{"compound": "Ti5Si3", "space_group": "P63/mcm", "system": "interstitial Ar, under 1 bar of Ar, if no compound forms", "method": "PBEsol on rescaled r²SCAN geometries", "remark": "not checked against measurements", "log10 of the equilibrium concentration of dissolved Ar in atoms per host atom at 100 °C": -68.0, "log10 of the equilibrium concentration of dissolved Ar in atoms per host atom at 400 °C": -41.0, "log10 of the equilibrium concentration of dissolved Ar in atoms per host atom at 800 °C": -28.5}